Computed values

Q: What does HSE give for Cd2HgZnS4 (R3m) (+3% strain along the [1-100] axis, no transverse cell relaxation)?
A: The calculated band gap is 1.48 eV.